r2SCAN+rVV10 run on Si(111) with one Br on each top Si atom, etch step (*Si)3SiBr + F(g) → Si-F-Si, with the radical bridging the two atoms whose bond has parted (F• breaking the Si-Si back bond), A = 1.15 nm² per surface cell (remark: its electronic state is in doubt) finished: ZPE(product) − ZPE(separated reactants) = 0.06 eV
r2SCAN+rVV10 run on (0001)-oriented GaN whose top Ga sites are 75% OH-covered and otherwise H2O-covered, etch step *Ga + *OH + HF(g) + HF(g) → *Ga-F + HF(g) + H2O(g) (HF turning OH into H2O, with a second HF as the proton's relay), A = 1.05 nm² per surface cell (remark: the polar slab has an unscreened field; the surface is metastable, as it has a lower form) finished: zero-point energy correction to the reaction energy, from separated reactants to separated products = 0.01 eV
r2SCAN+rVV10 run on clean α-quartz SiO2(0001) terminated with Si–O–Si bridges, reaction GaMe3 → GaMe2* + Me* (dissociative adsorption), lateral cell size 1.44 nm² (remark: another bond may react more easily; may be largely strain) finished: ΔZPE_rxn (separated reactants → product) = 0.13 eV
r2SCAN+rVV10 run on Al2SiO5 with an amorphous structure, reaction Al-O + H2 → Al-H + H-O of one molecule with one Al-O bond, for one representative 1.76 Å Al–O bond, attacked Al coordinated by 4 O, leaving O by 3 Al, at 114° and 128° to the breaking bond (remark: a learned potential made the glass; the attacked bond doesn't fully break) finished: ΔZPE of reaction (vs. free molecule + bare glass) = 0.25 eV
r2SCAN+rVV10 run on rutile-structured GeO2 (110) surface without adsorbates, etch step SF4(g) → F (on 1 Ge) + SF3 (on 1 O) (SF4 breaking its S-F bond), 1.07 nm² slab model (remark: sensitive to the slab's thickness) finished: ZPE(product) − ZPE(separated reactants) = 0.04 eV
r2SCAN+rVV10 run on amorphous ZnSnO3, reaction Zn-O + HCl → Zn-Cl + H-O of one molecule with one Zn-O bond, at one 2 Å bond picked for a low transition state and for a low product, with the attacked Zn bonded to 4 O, and the leaving O to 1 Zn and 2 Sn at angles of 102° and 117° to the bond (remark: a learned potential made the glass; other bonds change too; the molecule falls apart with no barrier; includes a lasting rearrangement of the glass) finished: ΔZPE of reaction (vs. free molecule + bare glass) = 0.17 eV
r2SCAN+rVV10 run on a-Si2N2O (1.7 NH2 nm⁻², 3.4 OH nm⁻², 3.4 NH nm⁻²), etch step (*NH)(*O)SiF2 + HCl(g) → (*NH)SiClF2 + *OH (HCl breaking the Si-O back bond; once the site has reacted with 1 HF), reacting Si with initial Si–F 1.58, 1.60 Å, Si–O 1.62 Å and Si–N 1.68 Å, 1.62 Å bond cleaved, 1.18 nm² supercell (remark: its edge-sharing tetrahedra may be unusually reactive; one patch of a glass that a learned potential made; one site of one small amorphous model; the surface is metastable, as it has a lower form) finished: ZPE(product) − ZPE(separated reactants) = 0.13 eV
r2SCAN+rVV10 run on amorphous Si3N4 with 4.3 F and 4.3 NH per nm², etch step (*N)3SiF + Cl(g) → (*N)2SiClF + *N• (Cl• breaking the Si-N back bond, from the Si side), at a site with one Si that starts bonded to F at 1.58, N at 1.73, N at 1.77 and N at 1.80 Å, whose 1.80 Å bond breaks, 1.16 nm² cell (remark: its edge-sharing tetrahedra may be unusually reactive; one patch of a glass that a learned potential made; one site of one small amorphous model; the surface is metastable, as it has a lower form; without the halogen atom's spin-orbit coupling) finished: ZPE(product) − ZPE(separated reactants) = 0.02 eV
r2SCAN+rVV10 run on hydroxylated monoclinic HfO2(-111) surface with terminal and bridging OH densities of 2.3 and 2.3 nm⁻², respectively, reaction O-H* + O-Sn(NMe2)3* → (O)2Sn(NMe2)2* + HNMe2 (later ligand exchange; following O-H* + Sn(NMe2)4 → O-Sn(NMe2)3* + HNMe2; the grafted Sn is bonded to two O of the surface), lateral cell area of 1.31 nm² (remark: other bonds change too) finished: ZPE contribution to the reaction energy, taken to the separated products = -0.01 eV
r2SCAN+rVV10 run on LaAlO3 with an amorphous structure, reaction La-O + CH3OH → La-OCH3 + H-O of one molecule with one La-O bond, one representative bond of length 2.64 Å between the attacked La (bound to 7 O) and the departing O (bound to 2 Al and 1 La, at 92° and 113° to the bond) (remark: a learned potential made the glass; other bonds change too; the attacked bond doesn't fully break) finished: ΔZPE of reaction (vs. free molecule + bare glass) = 0.14 eV
r2SCAN+rVV10 run on Si0.5Ge0.5(100)-(2×1), with one F on each dimer atom, etch step H(g) → H (on its neighbour Si), with the surface's Ge-Si parted (the first reaction of H• near the Ge-Si back bond of (*Si)2(*SiF)GeF), near the site: one Si atom starts bonded to Si at 2.35, Ge at 2.39, Ge at 2.40, Ge at 2.40 Å, 1.22 nm² cell (remark: one random arrangement of the alloy) finished: ZPE(product) − ZPE(separated reactants) = 0.18 eV
r2SCAN+rVV10 run on SnO2 with an amorphous structure, reaction Sn-O + H2 → Sn-H + H-O of one molecule with one Sn-O bond, single reaction site picked for a low TS: breaking bond 2.05 Å, first shell of attacked Sn 5 O, first shell of leaving O 3 Sn, angles to the bond at leaving atom 102° and 131° (remark: a learned potential made the glass; other bonds change too; reducing the cations instead may be far more favourable; the attacked bond doesn't fully break) finished: ΔZPE of reaction (vs. free molecule + bare glass) = 0.16 eV